At the r²SCAN+rVV10 level, an M-phase (P21/c) Hf0.5Zr0.5O2 (100) film with 6 layers of metal ions and vacuum on both sides (Hf and Zr in alternate planes, with 1 × (O replaced by 2 F) on each face per 27 Å² cell) (remark: not checked against measurements) shows a mean nearest-neighbor cation–anion distance in cation layer 1 from the surface (two-face average) of 2.071 angstrom, a mean nearest-neighbor cation–anion distance in cation layer 2 from the surface (two-face average) of 2.133 angstrom and a mean nearest-neighbor cation–anion distance in cation layer 3 from the surface (two-face average) of 2.135 angstrom.
According to r²SCAN+rVV10, a freestanding (0001)-oriented film of wurtzite AlN (P63mc, 6 cation layers thick) (2×2 cell, with 1 × (Cl⁻ added on the positive face and H⁺ added on the negative face) per 33 Å² cell, faces named by its polarization as cut) (remark: not checked against measurements; the film left that phase as it relaxed, and what it became depends on the search) has an average bond distance in metal layer 1 counting from the positively polarised surface of 1.880 angstrom, an average bond distance in metal layer 2 counting from the positively polarised surface of 1.874 angstrom, an average bond distance in metal layer 3 counting from the positively polarised surface of 1.878 angstrom, an average bond distance in metal layer 4 counting from the positively polarised surface of 1.877 angstrom, an average bond distance in metal layer 5 counting from the positively polarised surface of 1.875 angstrom and an average bond distance in metal layer 6 counting from the positively polarised surface of 1.855 angstrom.
According to r²SCAN+rVV10, a free-standing rutile (P42/mnm) TiO2(100) slab with 6 cation layers (2×2 cell, with 1 × (O replaced by 2 Cl) on each face per 54 Å² cell) (remark: not checked against measurements) has a mean nearest-neighbor cation–anion distance in cation layer 1 from the surface (two-face average) of 1.936 angstrom, a mean nearest-neighbor cation–anion distance in cation layer 2 from the surface (two-face average) of 1.938 angstrom and a mean nearest-neighbor cation–anion distance in cation layer 3 from the surface (two-face average) of 1.945 angstrom.